## a shorted capacitor of tetragonal (P4mm) KNbO3 (001) between Ni-ended NiAl(001) electrodes, 16 cation planes thick, ending in NbO2 below and KO above, CsCl-type NiAl strained to fit the film, abrupt single-domain model, polarized toward the top interface, reached by spontaneous reversal from the opposite polarity, planes counted from the interface that the polarization points away from
r2SCAN+rVV10 results
remark: not checked against measurements
layer-resolved out-of-plane cation–anion polar shift (cation layer 13): 0.15 Å
layer-resolved out-of-plane cation–anion polar shift (cation layer 14): 0.08 Å
layer-resolved out-of-plane cation–anion polar shift (cation layer 15): 0.17 Å
layer-resolved out-of-plane cation–anion polar shift (cation layer 16): -0.17 Å

## Cr(001)/P4mm-BaTiO$_3$(001)/Cr(001) junction in short circuit, 17 cation planes thick, ending in BaO, bcc Cr strained to fit the film, started as one domain, polarity named as it started, planes counted from the interface that the polarization points away from
r2SCAN+rVV10 results
remark: not checked against measurements; the film split into two opposed domains, so its polarization and field are only means
layer-resolved out-of-plane cation–anion polar shift (cation layer 13): -0.12 Å
layer-resolved out-of-plane cation–anion polar shift (cation layer 14): -0.18 Å
layer-resolved out-of-plane cation–anion polar shift (cation layer 15): -0.20 Å
layer-resolved out-of-plane cation–anion polar shift (cation layer 16): -0.25 Å
layer-resolved out-of-plane cation–anion polar shift (cation layer 17): -0.60 Å

## t-PbZr$_{0.5}$Ti$_{0.5}$O$_3$(001) (space group P4mm) between Co-terminated CoAl(001) electrodes in short circuit, 16 cation planes thick, ending in (Zr,Ti)O2 below and PbO above, ordered alloy, CsCl-type CoAl strained to fit the film, abrupt single-domain model, polarized toward the top interface, planes counted from the interface that the polarization points away from
r2SCAN+rVV10 results
remark: not checked against measurements
layer-resolved out-of-plane cation–anion polar shift (cation layer 13): 0.33 Å
layer-resolved out-of-plane cation–anion polar shift (cation layer 14): 0.41 Å
layer-resolved out-of-plane cation–anion polar shift (cation layer 15): 0.35 Å
layer-resolved out-of-plane cation–anion polar shift (cation layer 16): 0.26 Å